| Formula | Space group | System | Method | Remark | Result |
|---|---|---|---|---|---|
| benitoite-type BaSi4O9 | - | substitutional rhodium impurity at the silicon site (4-fold site), 1/8 substitution | r²SCAN+D3(BJ)-ATM | - | net magnetic moment of the simulation cell (spin only) 1 μ_B; max. atomic spin moment ms 0.470 μ_B |
| Hg2ZnSe3 | P3m1 | substitutional chlorine impurity at the selenium site (next to 4 Hg), 1/12 substitution | r2SCAN | - | unit-cell edge length a 4.245 Å; cell parameter along the c axis 10.63 Å; average nearest-neighbor distance at the 4-coordinate dopant site 2.909 Å; ΔV/V (per-atom volumes) 1.777 % |
| Zr3SSe4Te | P3m1 | neutral antisite tellurium on the selenium sublattice (site 3 of 4), vs. pure elements, 36 atoms/cell | rVV10 | - | formation energy 0.8 eV |
| marcasite-type ruthenium dinitride | - | - | LDA | doubtful: it includes the strain energy of another functional's geometry | enthalpy of formation -0.1 eV per atom |
| In7P3As3Sb | Imm2 | - | r2SCAN | - | computed energy gap between occupied and unoccupied states 0.197 eV |
| RhSn4 (001) | I41/acd | 5.8 Å thick film | PBEsol | - | vacuum work function 4.2 eV |
| ZrRuSb | F-43m | Pb substituting for Sb, 12.5% Pb | HSE06 | - | electronic density of states near the Fermi level (within about 0.4 eV) 0.905 states/eV per atom |
| B2Al8P2Sb7As | Pm | - | HSE06 | doubtful: it includes the strain energy of another functional's geometry | mixing energy relative to BAl4PSb4 and BAl4PAs4 in the R3m structure -6.426 meV atom⁻¹ |